AuSr₂O₂Br (R3̄m, no. 166); BEEF-vdW; average electron effective mass 0.73 m₀
Mg2Cd2STe3 (Cm); DFT (r2SCAN); volume 31.6 Å^3/atom